Calculated properties

We ran r2SCAN on the 237Np Mössbauer spectrum of EuNpO3 (space group Pnma) and found that its δ(Np) relative to NpAl$_{2}$ is -5 mm/s. We ran r2SCAN+rVV10 on the 237Np Mössbauer spectrum of Tl4Sc3NpTe8 (space group R-3m) and found that its δ(Np) relative to NpAl$_{2}$ is 21 mm/s. We ran r2SCAN on the 237Np Mössbauer spectrum of monoclinic Na$_{3}$Y$_{2}$NpS$_{6}$ (space group C2/m) and found that its δ(Np) relative to NpAl$_{2}$ is 22 mm/s. We ran r2SCAN+rVV10 on the 237Np Mössbauer spectrum of Cs2KNp2S7 (space group I4/mmm) and found that its δ(Np) relative to NpAl$_{2}$ is -27 mm/s. We ran r2SCAN+rVV10 on the 237Np Mössbauer spectrum of rhombohedral Na$_{4}$CeNp$_{3}$Te$_{8}$ (space group R$\bar{3}$m) and found that its δ(Np) relative to NpAl$_{2}$ is 24 mm/s. We ran r2SCAN on the 237Np Mössbauer spectrum of tetragonal NpCoBeP$_{2}$ (space group I$\bar{4}$m2) and found that its δ(Np) relative to NpAl$_{2}$ is 14 mm/s. We ran r2SCAN+rVV10 on the 237Np Mössbauer spectrum of triclinic Np$_{2}$O$_{5}$Cl$_{4}$ (space group P$\bar{1}$) and found that its δ(Np) relative to NpAl$_{2}$ is -64 mm/s, its Mössbauer quadrupole coupling of neptunium is 244.24 mm/s, its principal component of the electric field gradient at the neptunium site is 125 ×10²¹ V/m² and its electric field gradient asymmetry η at the neptunium nucleus is 0.16. When the 237Np Mössbauer spectrum of cubic UNpFeIr (space group F$\bar{4}$3m) is calculated with r2SCAN, the δ(Np) relative to NpAl$_{2}$ is -20 mm/s and the Mössbauer quadrupole coupling of neptunium is 0.00 mm/s. When the 237Np Mössbauer spectrum of orthorhombic KAuNpS$_{3}$ (space group Cmcm) is calculated with r2SCAN+rVV10, the δ(Np) relative to NpAl$_{2}$ is 2 mm/s. We ran r2SCAN on the 237Np Mössbauer spectrum of trigonal KNpSnCl$_{6}$ (space group P$\bar{3}$1c) and found that its δ(Np) relative to NpAl$_{2}$ is 30 mm/s. We ran r2SCAN on the 237Np Mössbauer spectrum of Np2O4F (space group C2/m) and found that its δ(Np) relative to NpAl$_{2}$ is -17 mm/s. We ran r2SCAN on the 237Np Mössbauer spectrum of cubic Ba$_{2}$LuNpO$_{6}$ (space group Fm$\bar{3}$m) and found that its δ(Np) relative to NpAl$_{2}$ is -40 mm/s.